Calculated properties

We ran r²SCAN on BaAuH$_2$ in P2$_1$/c and found that its field gradient Vzz (Au) is -83.8 ×10²¹ V/m² and its field gradient's asymmetry (Au) is 0.17.
When a fluorine-for-oxygen substitution (F$_\text{O}$) in Y$_2$O$_2$Te in I4/mmm (defect formation energy minimized over growth conditions) is calculated with r2SCAN with HSE06 band edges (remark: further charges may be stable), the formation energy with Fermi level at valence band top (charge 0) is 0.02 eV.
When monolayer InSe stacked on monolayer GeBi$_2$Te$_4$ is calculated with r2SCAN+rVV10, the interface dipole is 0.028 eV.
We ran r²SCAN on CuAu$_4$Al$_2$ in R-3m and found that its width of hyperbolic range is 0.00 eV.